DFT results

r2SCAN predicts that a (20-1)-oriented surface of Ba2O21Ta6Te2 (C2/m) (terminated by a half-occupied layer of O over O) has a γ_surf of 0.88 J/m^2. HSE06 gives the (001) surface of C18H12CuKN2O2 (P-1) (ending in H (out of CH) over H, H (out of CH), C, C, C, C (out of CH), 2 H, C, C (out of CH) and CH, from the bulk band edges) a conduction band minimum below the vacuum level of 2.11 eV.